{"formula": "Mg(N3)2", "sg": "Ama2, orthorhombic", "xc": "r²SCAN", "volume [Å³/atom]": 20.0}